Simulation summary

Q: What does r²SCAN with HSE06 band edges give for Sn on In's site in ZnInGaO4 [R3m] (remark: further charges may be stable)?
A: The charge-state transition level (0/+1) referenced to the VBM is 2.98 eV.

Task: estimate the r²SCAN with HSE06 band edges result for V_{Ti} in Ag2Ti4O9 [C2/m] (4i site at (0.3, 0, 0.61)).
Answer: unpaired electron number in the q = 0 state 2

Q: What does r²SCAN+rVV10 give for Au-197 Moessbauer spectrometry of Rb3K2AuBi2 [R-3m]?
A: The ΔE_Q(Au) is -4.78 mm/s, the V_zz(Au) is -45.1 ×10²¹ V/m² and the electric field gradient asymmetry η at the gold nucleus is 0.00.

Q: What does DFT-r2SCAN give for Ca3LaPt4 [P4/mmm]?
A: The V_zz(Pt) is 5.56 ×10²¹ V/m² and the electric field gradient asymmetry η at the platinum nucleus is 0.95.

Q: What does GW (G0W0 from r²SCAN) give for AgInTeSe [Cc]?
A: The computed band gap is 1.06 eV.

Task: estimate the r²SCAN+SOC result for TaCoNiPt [Pmmm].
Answer: orbital magnetic moment of cobalt with spins along c 0.063 μB and orbital moment μ_L of Co for b-axis magnetisation 0.033 μB

Task: estimate the r²SCAN+D3 result for amorphous Se0.76As0.16Sb0.08 (remark: a learned potential made the glass; the network and its density may be an artifact of the potential).
Answer: ΔE_form -0.013 eV per atom

Task: estimate the DD-RSH-CAM result for H_{i} in Bi4Cu4S9 [Pnma].
Answer: charge-state transition level (-1/+1) referenced to the VBM 1.60 eV and charge-state transition level (-1/+1) under the CBM 0.14 eV

Task: estimate the DFT-r2SCAN result for Ir-193 Moessbauer spectrometry of Rh2IrPt [R-3m].
Answer: ΔE_Q(Ir) 0.62 mm/s, V_zz(Ir) 4.03 ×10²¹ V/m² and electric field gradient asymmetry η at the iridium nucleus 0.00

Q: What does HSE06+SOC give for tetragonal CsPbBr3?
A: The intrinsic carrier density at 600 K is 1.6e+13 cm^-3.

Task: estimate the r²SCAN+SOC result for Cu2MnSnSe2S2 [C2].
Answer: orbital magnetic moment of manganese with spins along [0.55 0 1] 0.011 μB and orbital moment μ_L of Mn for b-axis magnetisation 0.007 μB

Task: estimate the r²SCAN+SOC result for V3PdAu [I4mm].
Answer: magnetocrystalline anisotropy constant 0.82 MJ/m³ and magnetocrystalline energy 0.19 meV per magnetic atom